1. Cu₇NiO₈ (P4/mmm): r²SCAN+U mass per unit volume 6.56 g/cc, E_compound − E_competing phases 133 meV per atom, D(E_F) 0.05 per eV per atom
2. cubic disodium tungstate: r²SCAN mass per unit volume 5.20 g/cc, E_compound − E_competing phases -78 meV per atom, atomisation energy per atom 5.41 eV per atom
3. Li2Sr3CaY2Mg10N12 (C2/m): r²SCAN mass per unit volume 3.75 g/cc, E_compound − E_competing phases 32 meV per atom, atomisation energy per atom 4.10 eV per atom
4. Nd₆ThSe₈ (Fm3̄m): r²SCAN mass per unit volume 6.82 g/cc, E_compound − E_competing phases 20 meV per atom, D(E_F) 0.56 per eV per atom
5. Co₄Zn₃Ga₇ (P6₃/mmc): r²SCAN+rVV10 mass per unit volume 8.15 g/cc, E_compound − E_competing phases 74 meV per atom, atomisation energy per atom 3.41 eV per atom, D(E_F) 0.52 per eV per atom
6. In₁₂Ga₄BiP₁₅ (P4̄m2): r²SCAN mass per unit volume 4.84 g/cc, atomisation energy per atom 3.28 eV per atom
7. Sr₆Zr₃O₁₀S₂ (P2₁/c): r²SCAN mass per unit volume 4.79 g/cc, E_compound − E_competing phases 19 meV per atom, atomisation energy per atom 6.26 eV per atom
8. MgIn3Te4 (Pm-3m): r²SCAN+rVV10 mass per unit volume 6.32 g/cc, E_compound − E_competing phases 66 meV per atom, atomisation energy per atom 2.99 eV per atom, D(E_F) 0.31 per eV per atom